First-principles data

- Ba2BiSbO6 (R-3): DFT-r2SCAN E_f -2.24 eV atom⁻¹
- Y4Ag3In (R-3m): DFT-r2SCAN E_f -0.41 eV atom⁻¹